First-principles data

Ga2SeSTe in #9 by HSE06 hybrid DFT (remark: doubtful: it includes the strain energy of another functional's geometry) -> energy of mixing from Ga2Se2Te and Ga2S2Te in the I41md structure 0.679 meV/atom